First-principles data

According to r2SCAN meta-GGA, Ag3 Bi2 Cu1 O6 (#7) (remark: doubtful: the cell and its end members may not have kept one structure) has an energy of mixing from Ag2BiO3 and Cu2BiO3 in the Pc structure of 10.65 meV/atom.